When CuMg₂Sr₂ (#15) is calculated with r²SCAN, the electrons per atom (filled shells, Cu 3d) is 9.9 and the band centre from the Fermi level (filled shells, Cu 3d) is -2.77 eV.

We ran r²SCAN+rVV10 on BaAg4Te3 (P4/mmm) and found that its electrons per atom (filled shells, Te 5p) is 5.0 and its band centre from the valence band top (filled shells, Te 5p) is -2.93 eV.

When Au₂AgRhSr₈ (#10) is calculated with r²SCAN, the electrons per atom (filled shells, Rh 4d) is 9.2, the band centre from the Fermi level (filled shells, Rh 4d) is -1.62 eV, the electrons per atom (filled shells, Ag 4d) is 9.9, the band centre from the Fermi level (filled shells, Ag 4d) is -5.20 eV, the electrons per atom (filled shells, Au 5d) is 9.9 and the band centre from the Fermi level (filled shells, Au 5d) is -4.83 eV.

We ran r²SCAN+rVV10 on ZnK₂GeTe₄ (#121) and found that its electrons per atom (filled shells, Ge 4p) is 2.5, its electrons per atom (filled shells, Te 5s) is 1.8, its band centre from the valence band top (filled shells, Te 5s) is -10.37 eV, its electrons per atom (filled shells, Te 5p) is 4.7 and its band centre from the valence band top (filled shells, Te 5p) is -1.74 eV.

We ran r²SCAN on AlPd₂La₂ (#15) and found that its electrons per atom (filled shells, Al 3p) is 2.1 and its band centre from the Fermi level (filled shells, Al 3p) is -2.06 eV.

When C₂₆H₂₂N₄O₄ (#2) is calculated with r²SCAN+rVV10, the electrons per atom (filled shells, N 2p) is 3.4 and the band centre from the valence band top (filled shells, N 2p) is -3.97 eV.

When PuMgS₂ (#164) is calculated with r²SCAN, the electrons per atom (filled shells, Pu 6d) is 2.2, the electrons per atom (filled shells, Pu 5f) is 5.5, the band centre from the Fermi level (filled shells, Pu 5f) is -1.25 eV, the electrons per atom (filled shells, S 3p) is 4.8 and the band centre from the Fermi level (filled shells, S 3p) is -4.53 eV.

We ran r²SCAN on La2PdPtSn4 (Amm2) and found that its electrons per atom (filled shells, La 5d) is 2.1, its band centre from the Fermi level (filled shells, La 5d) is -2.23 eV, its electrons per atom (filled shells, La 4f) is 0.2, its band centre from the Fermi level (filled shells, La 4f) is -1.55 eV, its electrons per atom (filled shells, Pd 4d) is 9.3 and its band centre from the Fermi level (filled shells, Pd 4d) is -3.66 eV.